DFT results

We ran r2SCAN on LaRh₄Ir₂ in I4/mmm (remark: metallic, and in good metals electrons carry most of the heat) and found that its B/G ratio is 2.85, its longitudinal acoustic velocity is 4.90 km/s, its S-wave velocity VS is 2.40 km/s, its mean acoustic wave velocity is 2.69 km/s, its θ_Debye is 316 K and its minimum lattice contribution to the thermal conductivity is 0.84 W/(m K).
When Mg₃Ag₃Au₂ in Pmmm is calculated with r2SCAN, the compression modulus is 89 GPa.
We ran r2SCAN+U on MgFeV(P₂O₇)₂ in P1 and found that its C45 is 8.0 GPa, its C46 is 0.4 GPa and its C56 is -2.8 GPa.
When Ra₂MgB₆O₁₂ in R3̄ is calculated with r2SCAN + SOC, the valence-band spin splitting is 0.00 meV, the linear spin-splitting coefficient for holes is 0.00 eV Å, the conduction-band spin splitting Δc is 0.00 meV and the k-linear conduction-band spin-splitting coefficient is 0.00 eV Å.
When Zr4Fe2Al5 in P2/m is calculated with r2SCAN, the magnetization M is 0.3 Bohr magnetons per atom.
We ran r2SCAN on RhAs₂O₆ in C2/m and found that its C46 is 15.6 GPa.
When GaCr₂O₆ in P4₂/mnm is calculated with r2SCAN+U, the L* (CIELAB colour) is 38, the a* is 17, the b* is -13 and the chroma C* is 21.
When MgAuO₂ in P1̄ is calculated with r2SCAN, the calculated band gap is 1.1 eV.
When HfTiAs₂ in P3̄m1 is calculated with r2SCAN, the bare plasma frequency ωpl is 2.66 eV, the root-mean-square Fermi velocity is 3.65 ×10⁵ m/s, the ρλ is 27.3 ×10⁻¹⁶ Ω m², the minimum plasma energy ħω_p is 2.01 eV, the ωp,max is 2.93 eV and the ρ × λ (best axis) is 23.0 ×10⁻¹⁶ Ω m².
When MnIF₂ in C2/m is calculated with r2SCAN+U+rVV10, the calculated energy gap including spin-orbit interaction is 0.00 eV.
We ran r2SCAN on BaCaPt₈B₂ in P6/mmm and found that its mean net atomic charge of Ba from Bader analysis is 1.32 e, its mean net atomic charge of Ca from Bader analysis is 1.47 e, its mean net atomic charge of Pt from Bader analysis is -0.44 e and its mean net atomic charge of B from Bader analysis is 0.37 e.
When YPtCuSi₂ in I4̄m2 is calculated with r2SCAN, the Y 4d contribution to N(EF) in states per eV per Y atom is 0.47, the Pt 5d contribution to N(EF) in states per eV per Pt atom is 0.24, the Cu 3d contribution to N(EF) in states per eV per Cu atom is 0.13 and the Si 3p contribution to N(EF) in states per eV per Si atom is 0.25.
We ran HSE06 on La₂YScS₆ in P2₁/c and found that its calculated band gap is 3.1 eV.
We ran r2SCAN on La3Ir2In3 in C2/m and found that its calculated band gap is 0.0 eV.
When Cs₄Np₃Si₄O₁₇ in C2/m is calculated with HSE06, the calculated band gap is 0.9 eV.
We ran r2SCAN+U shifted to the HSE06 gap on K₂FeCr₂O₈·2H₂O in P1̄ and found that its index of refraction at 589 nm approximately perpendicular to the bc-plane is 1.60, its refractive index (589 nm, 26° from c) is 1.96 and its RI at 589 nm (vibration direction 45° from b) is 2.11.